1. monoclinic HfO₂, defect pair of carbon replacing oxygen and yttrium replacing hafnium, most favourable atomic arrangement for each defect charge: DFT-r2SCAN (remark: not checked against measurements) relaxation volume (charge +2, Fermi level at the valence band top) 3.7 Å³, relaxation volume (charge +2, Fermi level at the conduction band bottom) 5.4 Å³